crystal, space group, case, functional, remark, result
Ti5Se4, I4/m, "(101) surface, 9.7 Å film", DFT-LDA, doubtful: it includes the strain energy of another functional's geometry, specific surface energy 1.68 J m⁻²
InO4Ru, "P2/c, No. 13", "(001) surface plane, film 10.4 angstroms in thickness", HSEsol, not the ground state, net magnetization 0.33 Bohr magnetons per atom
TaRuB, Pmma, "Hf substituting for Ta (11-fold site), 1 in 12", r2SCAN meta-GGA, "doubtful: the cells may differ in a second way, such as a distortion that only some of them made, so their differences needn't come from the stated change", unit-cell parameter a 10.85 Å; unit-cell edge length b 3.189 Å; length of lattice vector c 6.322 Å; average nearest-neighbor distance at the 11-coordinate dopant site 2.654 Å; relative variation of the volume per atom 0.463 %
IrMgP, "P21/c, No. 14", "(010) surface plane, film 7.7 angstroms in thickness", DFT (PBEsol), -, specific surface energy 1.53 J m⁻²
Mg2GaAl3O8, R3m, "neutral O vacancy (next to 3 Al and 1 Mg), 56-atom cell", HSE06 hybrid DFT, -, theoretical maximum bandgap in the neighbourhood of the Fermi energy 2.934 eV; theoretical ε(lowest unoccupied) − ε(highest occupied) 2.619 eV
Hf3TiTa4Si4, Amm2, -, r2SCAN meta-GGA, -, average volume per atom 17.4 A^3/atom
ordered Sn0.5Ge0.5Sb2Te4, "Pm, No. 6", -, PBEsol+D3, doubtful: it includes the strain energy of another functional's geometry, E_f -0.12 eV/atom
ClH2O2Yb, "P21/m, No. 11", "(010) surface plane, film 7.0 angstroms in thickness", HSE06 hybrid DFT, doubtful; 4f levels left out, theoretical E_g 5.99 eV
Mn3O7Zn, "R-3, No. 148", -, mBEEF, not the ground state, largest atomic spin magnetic moment 2.847 Bohr magnetons
BeO, P42/mnm, "As substituting for Be, 1 in 16", HSE06 hybrid DFT, -, unit-cell parameter a 4.738 Å; length of lattice vector c 2.708 Å; average nearest-neighbor distance at the 4-coordinate dopant site 2.096 Å; relative variation of the volume per atom 7.106 %
ErSCl, Pmmn, -, TM, -, largest atomic spin magnetic moment 2.862 Bohr magnetons
YVO4, I41/amd, "Se substituting for V, 1 in 6", r²SCAN+rVV10, -, total spin magnetic moment of the cell 1 Bohr magnetons; largest atomic spin magnetic moment 0.173 Bohr magnetons